1. TiTaV2Ge2 in P4mm, Sc substituting for Ta, 1 in 4: PET-OMat-S (machine-learned potential) energy of substitution -0.63 eV
2. In5N2PAs2 in Imm2, #44, neutral Va_{In} defect (next to 3 N), 30-atom cell, from the pure elements: LDA (remark: doubtful: it includes the strain energy of another functional's geometry) E_f 4.11 eV
3. TiCu2Sb in P4/mmm, #123, As_{Sb} defect, 1 in 8: r2SCAN density of electronic states g(E) within roughly 0.4 eV on either side of the Fermi level 0.447 states/eV per atom
4. Rb2KMnF6 in I4/m, #87, S_{F} defect (4-fold site), 1 in 18: WC M_tot per cell 11 Bohr magnetons, largest single-site spin moment (m_max) 3.619 Bohr magnetons
5. chalcopyrite CuAlSe2, Te_{Cu} defect, 1 in 8: r2SCAN length of lattice vector a 5.664 Å, lattice parameter c 11.15 Å, mean dopant–neighbour distance over the 4 closest atoms 2.708 Å, relative variation of the volume per atom 3.537 %
6. Ca2Cu3Zn in P63/mmc, (10-10) surface, 4.6 Å film: WC (remark: doubtful: it includes the strain energy of another functional's geometry) E_surf 1.04 J m⁻²
7. In2Sb2Se3Te3 in C2/m, #12, atomically thin sheet, 1 layer: HSE06+D3(BJ) (remark: doubtful: it includes the strain energy of another functional's geometry) ΔEf -0.19 eV/atom
8. Sc2S2Te in Immm, #71: HISS computed VBM–CBM gap 2.01 eV